DFT results

strontium nitride chloride (#166) was studied in HSE06, where its theoretical energy band gap equals 2.92 eV.

Mn₈Ir₂Pt₇Ga₂ (#107) was studied in r²SCAN, where its volume equals 15.0 Å³ per atom.